{"formula": "bare NiSi(010), in the setting Pnma, whose b is the shortest axis", "case": "surface Ni atom (bonded to 6 Si, and to Ti of the adsorbate; 1.2 Å below the adsorbate-free surface's top heavy atom; one of 2 alike) beside reacted TiCl4 (split into Cl3Ti (on Ni and Si) and Cl (on Si)), coverage 0.89 per nm²", "xc": "RPBE ΔSCF on r²SCAN+rVV10 geometries", "remark": "its lab check passed, but had no case like this; the thin slab distorts; the surface is metastable, as it has a lower form; other products may be lower", "Ni 2p3/2 binding energy shift relative to the substrate peak [eV]": -0.49}